DFT results

* CaGaO(BO$_{3}$) (Ccc2), (010) facet: r²SCAN VBM depth below vacuum 6.42 eV
* SrPtSi2 (Cmcm), (001) surface: r2SCAN+rVV10 work function φ 3.75 eV
* NbBe (Pm-3m): r2SCAN+rVV10 enthalpy of formation 0.07 eV atom⁻¹
* ScMnGe (P-62m): r²SCAN magnetic moment per atom 0.00 μ_B/atom
* Hf$_{4}$NbN$_{5}$ (R-3m): r²SCAN enthalpy of formation -1.72 eV atom⁻¹
* Sn$_{2}$Te$_{3}$ (R-3m): r2SCAN+rVV10 exfoliation energy (E$_{exf}$) 22.7 meV/Å², exfoliation energy per unit area without the van der Waals term 6.33 meV/Å²
* MgGa$_{2}$SiN$_{4}$(100) surface (Pmn2$_{1}$): G₀W₀@r2SCAN, with the vacuum from r2SCAN (remark: from the mean of two faces 1.0 eV apart) G₀W₀ ionisation potential (IP) 7.34 eV, E$_{vac}$ − E$_{CBM}$ (G_0W_0) 2.41 eV
* Cu$_{2}$ZnSnSe$_{2}$S$_{2}$ (Fmm2), C in an interstitial position: r2SCAN, against HSE06's band edges donor level below the CBM 0.32 eV, depth of the deepest CTL from the closest band edge 0.32 eV
* SrAg$_{8}$Ga$_{4}$ (I4/mmm): r2SCAN+rVV10 density 8.76 g/cc, energy above the lowest-energy combination of other phases 52 meV atom⁻¹, cohesive energy 3.17 eV atom⁻¹, DOS(E$_{F}$) 0.26 per eV per atom
* Ba$_{4}$CaTi$_{5}$O$_{15}$ (P4/mmm): r²SCAN volume per atom 12.5 Å3/atom
* Ca2Au3Sb (Pmm2): r²SCAN shear modulus G 25 GPa, Young's modulus E 67 GPa
* Fe$_{7}$Ni$_{2}$(11-20) surface (P-3m1): r²SCAN surface formation energy 2.38 J/m^2
* GaTeI (Pnma): r2SCAN+rVV10 enthalpy of formation -0.49 eV atom⁻¹
* AuSn$_{5}$Se$_{4}$ (I4/m): r2SCAN+rVV10 enthalpy of formation -0.36 eV atom⁻¹
* Y4GeS3 (R-3m), (01-18) surface: r²SCAN surface formation energy 0.71 J/m^2
* DyNb$_{2}$Ga$_{4}$ (I4/mmm): r²SCAN density 8.31 g/cc, energy above the lowest-energy combination of other phases 22 meV atom⁻¹, DOS(E$_{F}$) 0.37 per eV per atom
* Rb2US4 (I4/mmm): r2SCAN+rVV10 density 4.11 g/cc, energy above the lowest-energy combination of other phases 25 meV atom⁻¹, cohesive energy 4.34 eV atom⁻¹
* TiSnO$_{3}$ (R-3): HSE06 volume per atom 17.4 Å3/atom
* BiIn$_{3}$Te$_{3}$(100) surface (Cm): r2SCAN+rVV10 surface formation energy 0.37 J/m^2
* Sc$_{2}$(CN$_{2}$)$_{3}$ (R-3c): the study of doping limits (r2SCAN+rVV10, against HSE06's band edges) E$_{C}$ − E$_{F}$ at the n-type doping limit 0.69 eV, p-type doping limit above the VBM 1.82 eV
* Mg$_{2}$IrSn (P6$_{3}$/mmc): PBEsol magnetic moment per atom 0.00 μ_B/atom
* Cu2GeTe2Se (Cmc21): r2SCAN+rVV10 density 6.00 g/cc, energy above the lowest-energy combination of other phases 48 meV atom⁻¹, cohesive energy 3.46 eV atom⁻¹
* Ag$_{3}$P$_{2}$O$_{7}$(110) surface (Imma): r²SCAN surface formation energy 0.51 J/m^2
* Sc$_{5}$Se$_{6}$ (C2/m): r²SCAN compression modulus 72 GPa